[r2SCAN0, of the electrons alone, at long wavelengths] Cs4Al2O4(O2) in C2/m: refractive index anisotropy (Δn) = 0.051, refractive index = 1.636
[HSE06] rhombohedral BN (remark: or more): smallest HSE06 direct gap between the top two valence bands near the band edge = 3.00 eV